DFT results

crystal & case & functional & remark & result \\
\hline
a-In–Ga–Zn–O with cation ratio In:Ga:Zn = 3:1:2 & O atom (bonded to 2 In and 2 Zn at 1.96 to 2.31 Å), defect-free, quenched sample 1 & DFT (r2SCAN) & such values missed their lab check; a learned potential made the glass; the sign means little, as η is near 1 & nuclear quadrupole coupling constant C_Q of ¹⁷O -3.13 MHz; η (EFG) 0.96 \\
a-In–Ga–Zn–O with cation ratio In:Ga:Zn = 2:1:2 & O atom (bonded to 2 In and 2 Zn; 2.79 Å from the defect) at an O vacancy holding one H (charge -1; as H on metal; the missing O was bonded to 2 Ga and 1 Zn; nearest metals Zn at 1.7 Å, Ga at 1.8 Å, Ga at 2.6 Å, Zn at 2.9 Å and In at 3.2 Å) & DFT (r2SCAN) & such values missed their lab check; a learned potential made the glass; it may ionize in a larger cell; metals trap two of the electrons, and in HSE06 such forms are almost never as stable as charge +1; includes a lasting rearrangement of the glass & nuclear quadrupole coupling constant C_Q of ¹⁷O -1.93 MHz; η (EFG) 0.18 \\
a-In–Ga–Zn–O with cation ratio In:Ga:Zn = 5:1:6 & O atom (bonded to 1 In, 1 Ga and 1 Zn at 1.79 to 2.07 Å), defect-free, quenched sample 3 & DFT (r2SCAN) & such values missed their lab check; a learned potential made the glass & nuclear quadrupole coupling constant C_Q of ¹⁷O 5.76 MHz; η (EFG) 0.46 \\
amorphous InGaZnO4 of low density (5.53 g/cm³) & O atom (bonded to 1 In, 1 Ga and 2 Zn; 3.26 Å from the defect) at an O vacancy (charge +2; the missing O was bonded to 3 In; nearest metals In at 2.3 Å, In at 2.4 Å, In at 3.0 Å, Ga at 3.5 Å and In at 3.6 Å) & LAK on r²SCAN geometries & such values missed their lab check; a learned potential made the glass; includes a lasting rearrangement of the glass & nuclear quadrupole coupling constant C_Q of ¹⁷O -2.00 MHz \\
a-In–Ga–Zn–O with cation ratio In:Ga:Zn = 2:2:1 & O atom (bonded to 2 In and 1 Ga at 1.84 to 2.13 Å), defect-free, quenched sample 3 & DFT (r2SCAN) & such values missed their lab check; a learned potential made the glass & nuclear quadrupole coupling constant C_Q of ¹⁷O 3.75 MHz; η (EFG) 0.62 \\
amorphous Ga2O3 & O atom (bonded to 3 Ga; 2.61 Å from the defect) at an O vacancy holding one H (charge -1; as H on metal; the missing O was bonded to 3 Ga; nearest metals Ga at 1.5 Å, Ga at 1.7 Å, Ga at 2.2 Å, Ga at 2.9 Å and Ga at 3.4 Å) & HSE06 on r²SCAN geometries & such values missed their lab check; a learned potential made the glass; metals trap two of the electrons, and in HSE06 such forms are almost never as stable as charge +1; includes a lasting rearrangement of the glass & nuclear quadrupole coupling constant C_Q of ¹⁷O 5.57 MHz \\
amorphous In-Ga-Zn oxide (In:Ga:Zn = 3:2:1) & O atom (bonded to 3 In and 1 Zn; 3.38 Å from the defect) at an O vacancy holding one H (charge -1; as H on metal; the missing O was bonded to 3 In and 1 Ga; nearest metals Ga at 1.6 Å, In at 1.7 Å, In at 2.3 Å, In at 2.5 Å and Ga at 3.7 Å) & LAK on r²SCAN geometries & such values missed their lab check; a learned potential made the glass; it may ionize in a larger cell; metals trap two of the electrons, and in HSE06 such forms are almost never as stable as charge +1 & nuclear quadrupole coupling constant C_Q of ¹⁷O -2.10 MHz \\
a-In–Ga–Zn–O with cation ratio In:Ga:Zn = 1:3:2 & O atom (bonded to 2 Ga and 1 Zn; 3.07 Å from the defect) at an O vacancy (charge 0; the missing O was bonded to 2 Ga and 1 Zn; nearest metals Ga at 1.5 Å, Ga at 1.8 Å, Zn at 2.7 Å, Ga at 3.4 Å and Zn at 3.5 Å) & LAK on r²SCAN geometries & such values missed their lab check; a learned potential made the glass & nuclear quadrupole coupling constant C_Q of ¹⁷O -2.58 MHz \\
a-In–Ga–Zn–O with cation ratio In:Ga:Zn = 10:1:1 & O atom (bonded to 3 In and 1 Ga; 3.52 Å from the defect) at interstitial H (charge -1; as a hydroxyl; nearest metals Zn at 2.3 Å, Ga at 2.4 Å, In at 2.6 Å, In at 2.6 Å and In at 2.9 Å) & HSE06 on r²SCAN geometries & such values missed their lab check; a learned potential made the glass; it may ionize in a larger cell; metals trap two of the electrons, and in HSE06 such forms are almost never as stable as charge +1; includes a lasting rearrangement of the glass & nuclear quadrupole coupling constant C_Q of ¹⁷O -3.00 MHz \\
a-In–Ga–Zn–O with cation ratio In:Ga:Zn = 2:1:1 & O atom (neighbours Zn at 1.90 Å (which has 4 O), Zn at 2.01 Å (4 O), In at 2.17 Å (5 O), In at 2.25 Å (5 O); 2.56 Å from the defect) at an O vacancy holding two H (charge 0; as two H on metals; the missing O was bonded to 1 In, 1 Ga and 2 Zn; nearest metals In at 1.9 Å, Ga at 2.0 Å, Zn at 2.1 Å, Zn at 2.2 Å and Zn at 3.6 Å) & DFT (r2SCAN) & such values missed their lab check; a learned potential made the glass & nuclear quadrupole coupling constant C_Q of ¹⁷O 3.51 MHz; η (EFG) 0.24 \\
a-In–Ga–Zn–O with cation ratio In:Ga:Zn = 4:1:1 & O atom (bonded to 3 In; to 4 In without the defect; 2.83 Å from the defect) at interstitial H (charge -1; as a hydroxyl; nearest metals In at 2.6 Å, In at 2.6 Å, Zn at 2.7 Å, In at 2.8 Å and In at 2.8 Å) & DFT (r2SCAN) & such values missed their lab check; a learned potential made the glass; metals trap two of the electrons, and in HSE06 such forms are almost never as stable as charge +1; the sign means little, as η is near 1 & nuclear quadrupole coupling constant C_Q of ¹⁷O 3.66 MHz; η (EFG) 0.99 \\
amorphous In2O3 & O atom (bonded to 4 In; 3.43 Å from the defect) at an O vacancy (charge 0; the missing O was bonded to 3 In; nearest metals In at 1.7 Å, In at 2.1 Å, In at 2.3 Å, In at 3.3 Å and In at 4.0 Å) & LAK on r²SCAN geometries & such values missed their lab check; a learned potential made the glass; the structure isn't a minimum in HSE06; it may ionize in a larger cell; the sign means little, as η is near 1 & nuclear quadrupole coupling constant C_Q of ¹⁷O -0.98 MHz \\
amorphous InGaO_x (In/Ga = 3/1) & O atom (bonded to 2 In and 1 Ga at 1.93 to 2.16 Å), defect-free, quenched sample 4 & HSE06 on r²SCAN geometries & such values missed their lab check; a learned potential made the glass & nuclear quadrupole coupling constant C_Q of ¹⁷O 3.65 MHz \\
a-In–Ga–Zn–O with cation ratio In:Ga:Zn = 1:2:1 & O atom (bonded to 3 Ga; 3.84 Å from the defect) at interstitial H (charge -1; as a hydroxyl; nearest metals Ga at 2.3 Å, In at 2.4 Å, Ga at 2.6 Å, Zn at 2.6 Å and In at 2.6 Å) & LAK on r²SCAN geometries & such values missed their lab check; a learned potential made the glass; metals trap two of the electrons, and in HSE06 such forms are almost never as stable as charge +1; includes a lasting rearrangement of the glass & nuclear quadrupole coupling constant C_Q of ¹⁷O 3.85 MHz \\
a-In–Ga–Zn–O with cation ratio In:Ga:Zn = 3:1:1 & O atom (bonded to 3 In; 2.77 Å from the defect) at an O vacancy holding one H (charge +1; as H on metal; the missing O was bonded to 2 In, 1 Ga and 1 Zn; nearest metals Ga at 1.9 Å, In at 2.4 Å, In at 2.5 Å, Zn at 2.6 Å and In at 3.4 Å) & LAK on r²SCAN geometries & such values missed their lab check; a learned potential made the glass & nuclear quadrupole coupling constant C_Q of ¹⁷O 4.47 MHz \\
amorphous InGaO_x (In/Ga = 1/5) & O atom (bonded to 4 Ga; 3.05 Å from the defect) at an O vacancy holding two H (charge +2; as one H on metal and a hydroxyl; the missing O was bonded to 3 Ga; nearest metals Ga at 2.0 Å, Ga at 2.2 Å, Ga at 2.6 Å, Ga at 3.2 Å and Ga at 3.4 Å) & HSE06 on r²SCAN geometries & such values missed their lab check; a learned potential made the glass & nuclear quadrupole coupling constant C_Q of ¹⁷O -1.95 MHz \\
amorphous InGaO_x (In/Ga = 2/1) & O atom (bonded to 3 In and 1 Ga; 3.05 Å from the defect) at an O vacancy holding one H (charge +1; as H on metal; the missing O was bonded to 2 In and 1 Ga; nearest metals In at 1.9 Å, In at 2.1 Å, Ga at 2.6 Å, Ga at 3.1 Å and Ga at 3.3 Å) & LAK on r²SCAN geometries & such values missed their lab check; a learned potential made the glass & nuclear quadrupole coupling constant C_Q of ¹⁷O -2.19 MHz \\
amorphous In-Zn oxide (In:Zn = 5:1) & O atom (bonded to 4 In at 2.10 to 2.42 Å), defect-free, quenched sample 1 & DFT (r2SCAN) & such values missed their lab check; a learned potential made the glass & nuclear quadrupole coupling constant C_Q of ¹⁷O 2.99 MHz; η (EFG) 0.34 \\
amorphous InGaO_x (In/Ga = 1/2) & O atom (bonded to 3 In and 1 Ga; 3.39 Å from the defect) at an O vacancy holding one H (charge +1; as H on metal; the missing O was bonded to 2 In and 1 Ga; nearest metals Ga at 1.9 Å, In at 2.2 Å, In at 2.4 Å, Ga at 3.0 Å and Ga at 3.4 Å) & DFT (r2SCAN) & such values missed their lab check; a learned potential made the glass; the sign means little, as η is near 1 & nuclear quadrupole coupling constant C_Q of ¹⁷O -2.41 MHz; η (EFG) 0.94 \\
amorphous In-Ga-Zn oxide (In:Ga:Zn = 5:1:3) & O atom (bonded to 2 In and 2 Zn at 1.98 to 2.17 Å) (the higher in coupling of 2 such), defect-free, quenched sample 1 & LAK on r²SCAN geometries & such values missed their lab check; a learned potential made the glass & nuclear quadrupole coupling constant C_Q of ¹⁷O 2.00 MHz \\
amorphous Ga-Zn oxide (Ga:Zn = 5:1) & O atom (bonded to 3 Ga at 1.84 to 1.93 Å) (the higher in coupling of 2 such), defect-free, quenched sample 2 & DFT (r2SCAN) & such values missed their lab check; a learned potential made the glass & nuclear quadrupole coupling constant C_Q of ¹⁷O 5.62 MHz; η (EFG) 0.31 \\
amorphous In-Ga-Zn oxide (In:Ga:Zn = 1:1:2) & O atom (bonded to 2 In and 1 Ga at 1.86 to 2.13 Å), defect-free, quenched sample 2 & LAK on r²SCAN geometries & such values missed their lab check; a learned potential made the glass & nuclear quadrupole coupling constant C_Q of ¹⁷O 5.32 MHz \\
amorphous In-Ga oxide (In:Ga = 1:1) & O atom (bonded to 1 In and 2 Ga at 1.82 to 2.12 Å), defect-free, quenched sample 4 & DFT (r2SCAN) & such values missed their lab check; a learned potential made the glass & nuclear quadrupole coupling constant C_Q of ¹⁷O 5.08 MHz; η (EFG) 0.39 \\
amorphous InZnO_x (In/Zn = 1/1) & O atom (bonded to 3 In; 3.23 Å from the defect) at an O vacancy holding two H (charge 0; as two H on metals; the missing O was bonded to 2 In and 1 Zn; nearest metals Zn at 1.9 Å, In at 2.0 Å, In at 2.1 Å, In at 3.1 Å and In at 3.4 Å) & LAK on r²SCAN geometries & such values missed their lab check; a learned potential made the glass; includes a lasting rearrangement of the glass & nuclear quadrupole coupling constant C_Q of ¹⁷O 5.02 MHz \\
amorphous InZnO_x (In/Zn = 1/5) & O atom (bonded to 1 In and 3 Zn at 1.92 to 2.13 Å) (the higher in coupling of 2 such), defect-free, quenched sample 2 & r²SCAN with semicore states & such values missed their lab check; a learned potential made the glass & nuclear quadrupole coupling constant C_Q of ¹⁷O 2.80 MHz \\